Computed values

PBEsol run on tetragonal ordered In₀.₈Ga₀.₂Sb₀.₈As₀.₂ (space group I4̄m2) finished: shear modulus (Hill average) = 22.38 GPa, Young's modulus (Hill average) = 57.81 GPa, elastic constant C11 = 79.80 GPa, elastic constant C12 = 23.15 GPa, elastic constant C13 = 36.14 GPa, elastic constant C33 = 65.54 GPa
r²SCAN run on tetragonal W₃Ta₅ (space group P4/mmm), -1.6% [001] uniaxial strain finished: mean transverse strain = 0.598 %
r²SCAN run on rhombohedral BiCd₂AcO₆ (space group R3) finished: mean electron mass = 0.28 m_e
SevenNet-l3i5 (machine-learned potential) run on tetragonal ReW₃O₁₂ (space group I4mm) (remark: doubtful) finished: volume = 14.2 Å³/atom
PBEsol+DMFT run on tetragonal Pt₆CoMo (space group P4/mmm) (remark: not the ground state) finished: largest lasting moment of a d shell in the paramagnet = 1.805 μB, largest instantaneous moment of a d shell = 1.935 μB
HSE06 run on orthorhombic Pb₇La₃ (space group Cmmm) finished: calculated band gap = 0.00 eV
r²SCAN run on tetragonal Co₆TaMg (space group P4/mmm) finished: energy of formation = 0.06 eV/atom
PBEsol+DMFT run on monoclinic GaFeInF₆ (space group C2) finished: largest lasting moment of a d shell in the paramagnet = 3.925 μB, largest instantaneous moment of a d shell = 3.934 μB
r²SCAN+D3(BJ) run on monoclinic C₆H₁₀Br₂N₂Pt (space group P2₁/c), pressurized to 4 GPa (remark: doubtful: the cell isn't fully relaxed) finished: calculated smallest direct gap = 2.495 eV
revTPSS run on RbMnCl3 (space group Pm-3m) (remark: doubtful) finished: mean electron mass = 3.47 m_e
PBEsol run on tetragonal Pb₃MgS₂SeTe (space group I4mm), under uniaxial strain of +1.6% in the [110] direction, other dimensions fixed finished: median energy of the optical transitions = 2.696 eV, energy relative to the unstrained cell = 1.695 meV/atom, uniaxial stress, positive in tension = 1.278 GPa
PBEsol run on rhombohedral AlCu₃ScO₆ (space group R3m) finished: net moment = 0.23 μB/atom
r²SCAN run on SrPbZrVO6 (space group F-43m), on the lattice of SrCaZrVO6 finished: mean distance to the nearest neighbour = 2.103 Å, mean distance from the Pb site to its 12 nearest neighbours = 2.809 Å
r²SCAN run on orthorhombic ZrCaO₃ (space group Amm2) finished: calculated band gap = 4.15 eV
PET-OMat-S (machine-learned potential) run on orthorhombic Ru₂Ni₃Co₃ (space group Pmmm) finished: bulk modulus = 181 GPa
PET-MAD-S 1.6 (machine-learned potential) run on orthorhombic V₂NbSb (space group Ama2) (remark: without LO-TO splitting) finished: top optical phonon = 263 cm-1
PBEsol run on monoclinic RbAsH₄ (space group C2) (remark: without LO-TO splitting) finished: top optical phonon = 2061 cm-1
SG4 run on KVN2 (space group Fd-3m) finished: calculated smallest direct gap = 0.588 eV
SCAN run on cubic RuLaNa₂O₆ (space group Fm3̄m) finished: density of states within about 0.2 eV of the Fermi level = 0.409 states/eV per atom
mBEEF run on rhombohedral ordered In₀.₂₅Al₀.₇₅Sb₀.₅As₀.₅ (space group R3m), biaxially strained by -2.25% in the (0001) plane finished: calculated band gap = 0.15 eV
PBEsol run on rhombohedral AuV (space group R3̄m) finished: mean Fermi velocity = 3.315 10⁵ m/s, energy relative to the P21/m structure = 183.9 meV/atom
r²SCAN+SOC run on ScCu5 (space group F-43m) finished: density of states within about 0.2 eV of the Fermi level = 0.592 states/eV per atom
r²SCAN run on orthorhombic V₂ZrN (space group Cmmm), pressurized to 15 GPa finished: volume = 12.5 Å³/atom
MEAM (force field) run on tetragonal NiCo₄Fe₄Mn (space group P4mm) finished: volume = 11.5 Å³/atom
PBEsol+DMFT run on cubic Al₂CuO₄ (space group Fd3̄m), pressurized to 9 GPa finished: largest lasting moment of a d shell in the paramagnet = 0.941 μB, largest instantaneous moment of a d shell = 0.973 μB
PET-OMAD-S (machine-learned potential) run on Ti3TaNb2GeSi2 (space group Ima2) finished: volume = 15.7 Å³/atom
PET-OMat-S (machine-learned potential) run on monoclinic Ni₄Pd₃Co₂ (space group C2/m) (remark: without LO-TO splitting) finished: top optical phonon = 248 cm-1
PBEsol run on Sc6Cu2ZnAg3 (space group I4mm) finished: elastic constant C33 = 121.6 GPa, elastic constant C44 = 54.52 GPa, Poisson's ratio (Hill average) = 0.319, longitudinal speed of sound in a polycrystal = 4.892 km/s, transverse speed of sound in a polycrystal = 2.520 km/s, elastic Debye temperature = 319.4 K
HSE06 run on monoclinic PdNb₂S₄ (space group C2/m) finished: energy of formation = -1.01 eV/atom
B1WC run on Ba2SnTe3 (space group C2/c), +1.5% biaxial strain in the (001) plane finished: calculated smallest direct gap = 2.568 eV
r²SCAN run on trigonal Mn₆O (space group P3̄1m), -2.25% [112̄0] uniaxial strain finished: lattice constant a = 4.533 Å, lattice constant c = 3.942 Å, density = 8.309 g/cm³, mean distance to the nearest neighbour = 1.935 Å, shortest distance from O to its first shell of neighbours = 1.923 Å, longest distance from O to its first shell of neighbours = 1.945 Å
HSE06 run on rhombohedral ULiO₃ (space group R3̄c) finished: volume = 12.7 Å³/atom